## TaRuAu (space group I4mm), (110) surface, 9.3 Å film
LAK results
remark: doubtful: it includes the strain energy of another functional's geometry
E_surf: 1.72 J/m2

## rhombohedral CoFeMn2 (space group R3m), (11-20) slab, thickness t = 6.1 Å
DFT (r2SCAN) results
E_surf: 2.01 J/m2

## monoclinic NiV2Si2 (space group C2/m), (001) slab, thickness t = 15.2 Å
PET-OMat-S (machine-learned potential) results
E_surf: 2.20 J/m2

## monoclinic IrSb2 (space group P21/c), (010) slab, thickness t = 9.8 Å
SCAN+rVV10 results
remark: doubtful: it includes the strain energy of another functional's geometry
E_surf: 1.42 J/m2

## D022 niobium trialuminide, (100) slab, thickness t = 3.8 Å
DFT (r2SCAN) results
E_surf: 2.17 J/m2

## Sr4Ag (space group Fdd2), (010) surface, 7.5 Å film
hybrid DFT (HSE06) results
remark: doubtful: it includes the strain energy of another functional's geometry
E_surf: 0.41 J/m2

## monoclinic Pt2MgSi2 (space group C2/m), (100) slab, thickness t = 9.9 Å
DFT (r2SCAN) results
E_surf: 1.42 J/m2

## TiMnGaC (space group P63mc), (10-10) surface, 10.2 Å film
DFT (r2SCAN) results
remark: doubtful: the cell isn't fully relaxed
E_surf: 2.31 J/m2

## TiNbSi4 (space group C2/m), (001) surface, 21.5 Å film
MACE-MPA-0 (machine-learned potential) results
E_surf: 1.90 J/m2

## tetragonal TiBa2Se4 (space group I4/mmm), (100) slab, thickness t = 12.3 Å
PET-OMat-S (machine-learned potential) results
E_surf: 0.34 J/m2

## rhombohedral PtRu6 (space group R-3m), (10-11) slab, thickness t = 9.3 Å
SevenNet-l3i5 (machine-learned potential) results
E_surf: 2.61 J/m2

## tetragonal Ni2ScP2 (space group I4/mmm), (100) slab, thickness t = 3.7 Å
hybrid DFT (HSE06) results
remark: doubtful: it includes the strain energy of another functional's geometry
E_surf: 1.66 J/m2

## UPt (space group R-3m), (11-20) surface, 8.5 Å film
DFT (r2SCAN) results
remark: doubtful: the cell isn't fully relaxed
E_surf: 1.17 J/m2

## tetragonal AuMoV2 (space group P4/nmm), (100) slab, thickness t = 9.2 Å
PET-OMat-S (machine-learned potential) results
E_surf: 2.23 J/m2

## orthorhombic AlVO4 (aluminium vanadate) (space group Cmcm), (110) slab, thickness t = 9.1 Å
r2SCAN-L results
remark: doubtful: it includes the strain energy of another functional's geometry
E_surf: 1.48 J/m2

## ZrTi6Ge4 (space group R-3m), (0001) surface, 14.0 Å film
WC results
remark: doubtful: it includes the strain energy of another functional's geometry
E_surf: 1.96 J/m2